Computed values

We ran HSE06 on Co4Al3Si in R3 (shear strain of +3.6% between the [1-100] and [0001] directions) and found that its theoretical band gap is 0.00 eV.
When Mg2Cd2Zn3S7 in Cm is calculated with HSE06, the theoretical band gap is 3.14 eV.
We ran LDA on La4NiO8 in Cmmm (-0.5% uniaxial deformation along [001]) and found that its theoretical band gap is 0.61 eV.
When CoRhCl6 in R-3 is calculated with LDA, the theoretical band gap is 0.00 eV.
When Fe4Co3Mn in I4/mmm is calculated with BEEF-vdW, the theoretical band gap is 0.00 eV.
When BiAlBr6 in R-3 is calculated with PBEsol, the theoretical band gap is 2.36 eV.
We ran HSE06 on Sb3Ga4P6As in R3m and found that its theoretical band gap is 0.00 eV.
We ran HSE06 on Sr2Ag2PtO2Se2 in I4/mmm (remark: doubtful) and found that its theoretical band gap is 0.55 eV.
When Sc8Te3Se9 in C2 (+4.5% isotropic strain within the (010) plane) is calculated with PBEsol, the theoretical band gap is 0.25 eV.
When C4HN5 in P21/c is calculated with DD-RSH-CAM, the theoretical band gap is 7.04 eV.
We ran r²SCAN on Y2PdAu3Ga4 in P-4m2 and found that its theoretical band gap is 0.00 eV.
We ran HSE06 on HgGa4As4Se in R3m (uniaxial ε_[1-100] = +3.6%, ε_⊥ = 0) and found that its theoretical band gap is 0.67 eV.
We ran HSE06 on Fe4Pt6CoNi in P4/mmm (at 4 GPa) and found that its theoretical band gap is 0.00 eV.
When BeCd4S5 in R3m is calculated with HSE06, the theoretical band gap is 2.36 eV.
When Ag5Cu4Ge2Sb in P3m1 is calculated with r²SCAN, the theoretical band gap is 0.00 eV.
We ran PBEsol on RbNaCdTe2 in P2/c and found that its theoretical band gap is 1.40 eV.
We ran PBE0 on C16H10ZnN4O2 in P-1 (external pressure of 2 GPa) and found that its theoretical band gap is 4.01 eV.
We ran HSE06 on cubic CaVO3 in Pm-3m (at the lattice parameters of SrVO3) and found that its theoretical band gap is 0.00 eV.
We ran PBEsol on PbV5Ge6 in C222 (at the lattice parameters of PbSi5Ge6) and found that its theoretical band gap is 0.00 eV.
We ran HSE06 on Ga6AlP6As in R3m (at 3 GPa) and found that its theoretical band gap is 1.94 eV.
We ran r²SCANh on C10H4F2O2S in Pnma and found that its theoretical band gap is 4.35 eV.
We ran HSE06 on Pt2RhAl3 in P4/mmm and found that its theoretical band gap is 0.00 eV.
We ran GW (G0W0 from PBE) on Na2CO3 in P63/mmc (-0.5% biaxial strain in the (0001) plane) and found that its theoretical band gap is 5.96 eV.
When Sr3Sc2O6 in I4/mmm (shear strain of +4.5% between the [100] and [001] directions) is calculated with r²SCAN, the theoretical band gap is 3.00 eV.